Computed values

At the PET-MAD-S 1.6 (machine-learned potential) level, Al4Ca (Fmmm) shows an average volume per atom of 21.0 Å3/atom.
At the DFT-PBEsol level, WNi2Ru2 (C2/m) shows a formation energy per atom of 0.01 eV/atom.
According to DFT-PBEsol, Ga_Zn (11-fold site) in AuIr2Zn4 (Cmmm) (1 in 16) has a near-Fermi-level density of states (DOS, window half-width ≈ 0.4 eV) of 0.283 states/eV per atom.
According to DFT-PBEsol, RuIr4Co3 (P4/mmm) has an average volume per atom of 12.6 Å3/atom.